Computed values

The initial uptake of (cyclopentadienyl)tris(dimethylamido)hafnium after the inhibitor benzotriazole (100 Pa; a full layer wherever it stays) on clean tungsten (110) versus OH-terminated amorphous SiO2 (4.1 OH/nm²) (partial pressure of the precursor: 10 Pa) was studied in transition-state theory on rev-vdW-DF2//r2SCAN+rVV10 (no better than guessing on published processes) (remark: this method missed its lab check on sticking probabilities; first steps on ideal surfaces, not a film's selectivity; one patch of a glass that a learned potential made; the slab has a lower form; this approach missed its lab check on selectivity; uptake on SiO2 is rough; uptake on W(110) is rough), where its orders of magnitude by which uptake on W(110) is faster than on SiO2 at 150 °C equals -7.6, its orders of magnitude by which uptake on W(110) is faster than on SiO2 at 250 °C equals -6.8 and its orders of magnitude by which uptake on W(110) is faster than on SiO2 at 350 °C equals -6.4.